{"formula": "Mn2Rh5SnB2", "sg": "P4/mbm", "xc": "r2SCAN", "V_zz(B) [×10²¹ V/m²]": 0.32, "asymmetry parameter of the electric field gradient at B": 0.43, "size of the B NMR quadrupolar coupling C_Q [MHz]": 0.315, "maximum boron nuclear quadrupole resonance (NQR) frequency [MHz]": 0.162}
{"formula": "ScZrGe2", "sg": "P2/c", "xc": "r2SCAN", "Sc 3d electron count per atom (filled states)": 2.0, "centroid of the occupied Sc 3d PDOS (E_F = 0) [eV]": -1.89, "Zr 4d electron count per atom (filled states)": 3.2, "centroid of the occupied Zr 4d PDOS (E_F = 0) [eV]": -2.15, "Ge 4s electron count per atom (filled states)": 1.3, "centroid of the occupied Ge 4s PDOS (E_F = 0) [eV]": -9.12}
{"formula": "AgMgGe2O6", "sg": "C2/c", "xc": "r2SCAN", "distance between the nearest germanium and oxygen atoms [Å]": 1.70, "distance between the nearest magnesium and oxygen atoms [Å]": 1.96, "distance between the nearest silver and oxygen atoms [Å]": 2.13}
{"formula": "Ti3Nb3Si4", "sg": "Amm2", "xc": "r2SCAN", "remark": "metallic, and in good metals electrons carry most of the heat", "electronic heat conductivity λ_e at room temperature by the Wiedemann–Franz–Lorenz law [W m-1 K-1]": 26, "K/μ": 1.44, "longitudinal sound velocity [km/s]": 7.81, "transverse sound velocity [km/s]": 4.69, "mean sound speed [km/s]": 5.19, "Debye temperature T_D [K]": 620, "κ_ph,min [W m-1 K-1]": 1.5}
{"formula": "Ba2SrSn2O7", "sg": "I4/mmm", "xc": "r2SCAN", "incompressibility [GPa]": 127}
{"formula": "K3MnO3", "sg": "P21/c", "xc": "r2SCAN+U", "⟨V_Bader⟩(K) [Å^3]": 20.1, "⟨V_Bader⟩(Mn) [Å^3]": 12.6, "⟨V_Bader⟩(O) [Å^3]": 17.9}
{"formula": "Ra2ReF8", "sg": "C2/m", "xc": "r2SCAN shifted to the HSE06 gap", "photon energy at which the direct absorption coefficient reaches 1 μm⁻¹ [eV]": 6.63, "calculated absorption onset energy minus bandgap [eV]": 2.61, "photon energy at which the direct absorption coefficient reaches 10 μm⁻¹ [eV]": 7.94, "direct contribution to the absorption coefficient at 589 nm [per μm]": 0.00, "theoretical maximum power conversion efficiency of a 0.5 μm thick solar cell from direct absorption [%]": 0.0}
{"formula": "BaZn2Ga2", "sg": "I4/mmm", "xc": "r2SCAN", "⟨V_Bader⟩(Ba) [Å^3]": 26.1, "⟨V_Bader⟩(Zn) [Å^3]": 19.1, "⟨V_Bader⟩(Ga) [Å^3]": 22.6}
{"formula": "cubic scandium(III) hydride", "xc": "r2SCAN", "real part of the dielectric function at 633 nm": -1.0, "imaginary part of the dielectric constant at a wavelength of 633 nm": 16}
{"formula": "Sr2LaRhO6", "sg": "P21/c", "xc": "r2SCAN", "La 5d electron count per atom (filled states)": 1.3, "centroid of the occupied La 5d PDOS (E_F = 0) [eV]": -3.14, "La 4f electron count per atom (filled states)": 0.3, "centroid of the occupied La 4f PDOS (E_F = 0) [eV]": -2.16, "Rh 4d electron count per atom (filled states)": 6.6, "centroid of the occupied Rh 4d PDOS (E_F = 0) [eV]": -4.30}
{"formula": "RbYZnBr6", "sg": "P312", "xc": "r2SCAN+rVV10", "calculated VBM–CBM gap [eV]": 3.87}
{"formula": "Y5CS5", "sg": "C2/m", "xc": "r2SCAN", "shear modulus μ [GPa]": 56.3, "Young modulus [GPa]": 138, "lateral contraction ratio ν": 0.23, "D_calc [g/cm³]": 4.21, "incompressibility K [GPa]": 85.2, "Ranganathan–Ostoja-Starzewski anisotropy index": 0.50}